First-principles data

rhombohedral ordered Mg₀.₂₅Hg₀.₇₅Se (R3m) by r2SCAN+rVV10 -> ρ_calc 6.92 g/cm^3, cohesive energy 2.38 eV/atom, DOS at E_F 0.003 per eV per atom